First-principles data

- a free-standing (001) film of 6 cation layers cut from polar orthorhombic (Pca21) ZrO2, polar axis c, with 1 × (OH⁻ added on the positive face and H⁺ added on the negative face) per 27 Å² cell: r2SCAN+rVV10 (remark: not checked against measurements) E_surf (mean of both faces, relative to the crystal and free H2O at 0 K) 1.4 J m-2, E_rel w.r.t. monoclinic P21/c bulk and H2O(g) at 0 K 427.4 meV per cation, energy of the uncleaved crystal above the bulk monoclinic phase (space group P21/c) 34.8 meV per cation
- unsupported 6-cation-layer Hf0.5Zr0.5O2 (100) slab cleaved from the monoclinic P21/c phase, Hf/Zr in alternate layers, double-sided adsorption, 3 H2O per side, cell area 27 Å²: r2SCAN+rVV10 (remark: this method missed its lab check) E_surf (mean of both faces, relative to the crystal and free H2O at 0 K) -0.5 J m-2, adsorption energy per H2O relative to the bare film (negative if favorable) -1.446 eV
- unsupported 6-cation-layer HfO2 (-111) slab cleaved from the monoclinic P21/c phase, nothing adsorbed on either face: LDA on r2SCAN+rVV10 geometries (remark: not checked against measurements) E_surf (mean of both faces) 1.4 J m-2, excess energy over the monoclinic bulk crystal (space group P21/c) 316.0 meV per cation, magnitude of the vacuum-level step across the film 0.00 eV